DFT results

Within r2SCAN, Rh5Pt (P4/mmm) is found to have an electrons per atom (filled shells, Rh 4d) of 8.1, a band centre from the Fermi level (filled shells, Rh 4d) of -3.10 eV, an electrons per atom (filled shells, Pt 5d) of 8.8 and a band centre from the Fermi level (filled shells, Pt 5d) of -3.87 eV.
Within r2SCAN+rVV10, Cs2CaPaSe4 (P2/m) is found to have an electrons per atom (filled shells, Cs 5p) of 6.0, a band centre from the valence band top (filled shells, Cs 5p) of -9.64 eV, an electrons per atom (filled shells, Pa 6d) of 2.4, an electrons per atom (filled shells, Pa 5f) of 1.8, a band centre from the valence band top (filled shells, Pa 5f) of -0.96 eV and an electrons per atom (filled shells, Se 4p) of 4.9.